Computed values

HISS run on baddeleyite (ZrO₂), point defect Zn_Zr, net spin 1 μB at charge -1 and 0 μB at charge -2 (remark: one charge is never the lowest (negative U); this method missed its lab check) finished: ε(-/2-) − Ev = 1.60 eV, Ec − ε(-/2-) = 4.53 eV
r2SCAN with HSE06 band edges run on ordered Mg₀.₁₂₅Zn₀.₈₇₅Se [F-43m, #216], point defect Si_Se, an ordered alloy, on the 16e site with 4 Zn neighbours at a mean 2.47 Å (remark: a charge may not be stable; an unsure finite-size correction; may be too deep; the host's gap may be too narrow) finished: ε(4+/2+) − Ev = 0.29 eV, Ec − ε(4+/2+) = 2.21 eV
DFT-r2SCAN run on beta-Ga2O3 [C2/m], Li on Ga's site next to Zn on Ga's site, in its lowest form at each charge (remark: not checked against measurements) finished: ε(0/-) − Ev = 0.91 eV, dε(0/-1)/dP, referenced to the VBM = -3 meV/GPa, d(EC − ET)/dp, 0/-1 level = 48 meV/GPa
DFT-r2SCAN run on wurtzite GaN [P63mc], Li on Ga's site next to Mg on Ga's site, net spin 2 μB at charge +1 and 1 μB at charge 0 (remark: the same atoms are lower as another defect; the spin is unsure; this method missed its lab check) finished: ε(+/0) − Ev = 0.03 eV, Ec − ε(+/0) = 2.33 eV
DD-RSH-CAM run on ordered Ga₀.₅Al₀.₅Sb [P-4m2, #115], point defect Na_Ga, an ordered alloy (remark: spin-orbit coupling matters here, and is left out; may be too deep) finished: ε(0/-) − Ev = 0.19 eV, Ec − ε(0/-) = 0.97 eV, ε(-/2-) − Ev = 0.56 eV, Ec − ε(-/2-) = 0.60 eV
DD-RSH-CAM run on zinc-blende ZnS [F-43m], Y on Zn's site (remark: a less sure level; a charge may not be stable; this method missed its lab check) finished: ε(+/0) − Ev = 4.02 eV, Ec − ε(+/0) = 0.08 eV, ε(0/-) − Ev = 4.04 eV, Ec − ε(0/-) = 0.06 eV
DFT-HSE06 run on O at an interstitial site in amorphous In-Ga oxide (In:Ga = 2:1 at. ratio), at a site where it rests at charge 0 as a peroxide ion, with O bonded to Ga at 1.92 Å, In at 2.18 Å, and O bonded to In at 2.15 Å, In at 2.26 Å (remark: a learned potential made the glass; not checked against measurements, and a related check on crystals missed; one site in one model) finished: ε(0/2-) − Ev = 1.64 eV
r2SCAN with HSE06 band edges + a hydrogenic model with r2SCAN's band mass run on ordered Mg₀.₂₅Zn₀.₇₅Se [P-43m, #215], point defect Al_Zn, an ordered alloy (remark: the host's gap may be too narrow; this method missed its lab check) finished: ε(+/0) − Ev = 2.61 eV, Ec − ε(+/0) = 0.03 eV
DD-r2SCAN run on bixbyite In2O3 [Ia-3], N on O's site next to a vacancy of O, net spin 1 μB at charge +2 and 0 μB at charge +1, in a metastable form at charge +1 (remark: one charge is never the lowest (negative U)) finished: ε(2+/+) − Ev = 1.82 eV, Ec − ε(2+/+) = 1.70 eV
DFT-HSE06 run on ordered Hf₀.₅Zr₀.₅O₂ [Pc, #7], nearest-neighbor La_Hf–W_Hf pair, an ordered alloy, in its lowest form at each charge (remark: its two charges lie on unlike sites or axes; not checked against measurements) finished: ε(0/-) − Ev = 3.72 eV, dε(0/-1)/dP, referenced to the VBM = 13 meV/GPa, d(EC − ET)/dp, 0/-1 level = -2 meV/GPa
DD-r2SCAN run on alpha-quartz SiO₂, nearest-neighbor P_Si–Sn_Si pair, in its lowest form at each charge (remark: not checked against measurements) finished: ε(+/0) − Ev = 6.70 eV, dε(+1/0)/dP, referenced to the VBM = 90 meV/GPa, d(EC − ET)/dp, +1/0 level = 39 meV/GPa
DD-RSH-CAM + a hydrogenic model with r2SCAN's band mass run on rhombohedral Bi2Se3 [R-3m], interstitial Li (remark: a lower state may be missing; spin-orbit coupling matters here, and is left out; this method missed its lab check) finished: ε(+/0) − Ev = 0.75 eV, Ec − ε(+/0) = 0.00 eV